Simulation summary

Task: estimate the r²SCAN molecular dynamics result for the recoil ejection of HfCl2 from the surface of amorphous HfO2 surface with 6.7 nm⁻² OH, modified by OH→Cl replacement at 3.3 nm⁻² (single trajectory, E_recoil = 19.18 eV, HfCl2 with its bridging ligands kicked collectively along the outward normal, 5 Hf–O + 2 Cl–Hf bonds to the surface, Hf depth 3.39 Å below the top atom, cell area 1.19 nm², 0 K, leaving fragment = kicked atoms + ligands still attached − any lost) (remark: may be off, as the trajectory didn't conserve energy well; a learned potential made the glass).
Answer: kinetic energy associated with the fragment's normal velocity at 142.3 fs 2.50 eV, kinetic energy associated with the fragment's normal velocity at 184.3 fs 1.21 eV, kinetic energy associated with the fragment's normal velocity at 246.81 fs 0.51 eV, kinetic energy associated with the fragment's normal velocity at 370.31 fs 0.14 eV and kinetic energy associated with the fragment's normal velocity at 503.22 fs 0.25 eV